{"formula": "TiTaRu2", "sg": "Fm-3m", "case": "neutral Ta vacancy, 32-atom cell", "xc": "DFT-r2SCAN", "remark": "doubtful", "DOS within ~0.4 eV of EF [states/eV per atom]": 0.434}
{"formula": "trigonal NbReSi", "sg": "P31m, trigonal", "case": "Ge_Si center (6-fold site), 1 of 9 replaced", "xc": "DFT-PBE", "DOS within ~0.4 eV of EF [states/eV per atom]": 0.514}
{"formula": "tetragonal AgCuSn", "sg": "I4/mmm, tetragonal", "xc": "WC", "DOS within ~0.4 eV of EF [states/eV per atom]": 0.334}
{"formula": "TaWS2Se2", "sg": "P3m1", "xc": "DFT-PBEsol", "DOS within ~0.4 eV of EF [states/eV per atom]": 0.354}
{"formula": "rhombohedral Hf2Mo2C3", "sg": "R3m, rhombohedral", "xc": "DFT-PBE", "DOS within ~0.4 eV of EF [states/eV per atom]": 0.442}
{"formula": "W3MoSi8", "sg": "Cmmm", "xc": "vdW-DF-cx", "DOS within ~0.4 eV of EF [states/eV per atom]": 0.124}
{"formula": "tetragonal IrCuAl4", "sg": "I422, tetragonal", "xc": "SCAN", "DOS within ~0.4 eV of EF [states/eV per atom]": 0.384}
{"formula": "monoclinic ordered Ga0.25Al0.75As", "sg": "C2/m, monoclinic", "case": "Se_As center (next to 3 Al and 3 Ga), -1.2% equibiaxial strain parallel to (11-20), Se doping level 25%", "xc": "DFT-r2SCAN", "DOS within ~0.4 eV of EF [states/eV per atom]": 0.148}
{"formula": "orthorhombic TaW", "sg": "Cmmm, orthorhombic", "xc": "DFT-r2SCAN", "DOS within ~0.4 eV of EF [states/eV per atom]": 0.708}
{"formula": "tetragonal Ba2FeTaO6", "sg": "P4/mmm, tetragonal", "xc": "DFT-PBEsol", "remark": "doubtful: the average over energy may be far from the value at the Fermi level itself, and can even change the other way", "DOS within ~0.4 eV of EF [states/eV per atom]": 0.168, "spin polarization near the Fermi level [%]": -49.30}
{"formula": "Sn3SiGe4", "sg": "P-43m", "case": "Al substituting for Sn, 1 in 12", "xc": "DFT (LDA)", "remark": "doubtful", "DOS within ~0.4 eV of EF [states/eV per atom]": 0.124}
{"formula": "orthorhombic Ta3Hf3Sb2", "sg": "Pmm2, orthorhombic", "xc": "vdW-DF", "DOS within ~0.4 eV of EF [states/eV per atom]": 1.012}
{"formula": "orthorhombic In3Sn", "sg": "Cmmm, orthorhombic", "case": "Zn_In center (next to 10 In and 2 Sn), 1 of 24 replaced", "xc": "DFT-r2SCAN", "remark": "doubtful", "DOS within ~0.4 eV of EF [states/eV per atom]": 0.416}
{"formula": "tetragonal SrPd2Ge2", "sg": "I4/mmm, tetragonal", "xc": "optB88-vdW", "DOS within ~0.4 eV of EF [states/eV per atom]": 0.546}
{"formula": "rhombohedral CSi7", "sg": "R3, rhombohedral", "case": "Sb_Si center (site 2 of 3), 1 of 28 replaced", "xc": "DFT-PBEsol", "DOS within ~0.4 eV of EF [states/eV per atom]": 0.219}
{"formula": "hexagonal NbWTe4", "sg": "P-6m2, hexagonal", "xc": "DFT (LDA)", "DOS within ~0.4 eV of EF [states/eV per atom]": 0.462}
{"formula": "C15 SrAl2", "case": "Ba_Sr center, Ba doping level: 12.5%", "xc": "DFT-PBEsol", "DOS within ~0.4 eV of EF [states/eV per atom]": 0.503}
{"formula": "cubic double perovskite Ba2CaOsO6", "xc": "DFT-PBEsol", "remark": "not the ground state", "DOS within ~0.4 eV of EF [states/eV per atom]": 0.428, "spin polarization near the Fermi level [%]": 47.31, "highest spin magnetic moment among all atomic sites [μB]": 1.098}
{"formula": "orthorhombic LaSb2", "sg": "Cmce, orthorhombic", "xc": "DFT-r2SCAN", "remark": "doubtful", "DOS within ~0.4 eV of EF [states/eV per atom]": 0.330}
{"formula": "CoNi2Si4Ge2", "sg": "Imm2", "xc": "DFT-PBE", "DOS within ~0.4 eV of EF [states/eV per atom]": 0.259, "energy relative to the composition-weighted average of CoNi2Si6 and CoNi2Ge6 in their Immm forms [meV/atom]": 34.15}
{"formula": "hexagonal GdPt2Sn", "sg": "P63/mmc, hexagonal", "xc": "DFT-PBEsol", "DOS within ~0.4 eV of EF [states/eV per atom]": 0.467, "spin polarization near the Fermi level [%]": -9.37, "highest spin magnetic moment among all atomic sites [μB]": 6.813}
{"formula": "TiReSi", "sg": "P31m", "xc": "DFT-PBEsol", "DOS within ~0.4 eV of EF [states/eV per atom]": 0.274}
{"formula": "NbWMo", "sg": "P3m1", "case": "neutral W vacancy, 27-atom cell", "xc": "TPSS", "DOS within ~0.4 eV of EF [states/eV per atom]": 0.663}
{"formula": "Ti2HfCN2", "sg": "P-3m1", "case": "neutral Hf vacancy, 24-atom cell", "xc": "AM05", "DOS within ~0.4 eV of EF [states/eV per atom]": 0.220}
{"formula": "tetragonal Fe3CoNi2", "sg": "P4/mmm, tetragonal", "case": "Zn_Ni center, Zn doping level: 25%", "xc": "revPBE", "DOS within ~0.4 eV of EF [states/eV per atom]": 1.011, "spin polarization near the Fermi level [%]": -32.24, "total spin moment per cell [μB]": 19.39, "highest spin magnetic moment among all atomic sites [μB]": 2.565}
{"formula": "LiCdSn", "sg": "P63/mmc", "case": "Zn substituting for Sn, 25% Zn", "xc": "DFT-PBE", "DOS within ~0.4 eV of EF [states/eV per atom]": 0.220}
{"formula": "tetragonal CsCo2As2", "sg": "I4/mmm, tetragonal", "case": "Cu_Co center, 1 of 10 replaced", "xc": "optB88-vdW", "DOS within ~0.4 eV of EF [states/eV per atom]": 0.632}
{"formula": "cubic PdCd3", "sg": "Pm-3m, cubic", "case": "Co_Pd center, 1 of 8 replaced", "xc": "DFT-PBEsol", "DOS within ~0.4 eV of EF [states/eV per atom]": 0.404}
{"formula": "trigonal VSSe", "sg": "P3m1, trigonal", "xc": "DFT-r2SCAN", "DOS within ~0.4 eV of EF [states/eV per atom]": 0.239, "spin polarization near the Fermi level [%]": -18.49, "highest spin magnetic moment among all atomic sites [μB]": 1.044}
{"formula": "monoclinic HfZrTaVTe8", "sg": "P2/m, monoclinic", "xc": "LAK", "DOS within ~0.4 eV of EF [states/eV per atom]": 0.341, "spin polarization near the Fermi level [%]": 26.64, "highest spin magnetic moment among all atomic sites [μB]": 1.988}
{"formula": "monoclinic ordered W0.5Mo0.5Te2", "sg": "Pm, monoclinic", "xc": "rVV10", "DOS within ~0.4 eV of EF [states/eV per atom]": 0.327}
{"formula": "orthorhombic TiNb", "sg": "Cmmm, orthorhombic", "case": "V_Nb⁰ center, cell size N_atoms = 32", "xc": "DFT-PBEsol", "DOS within ~0.4 eV of EF [states/eV per atom]": 1.633}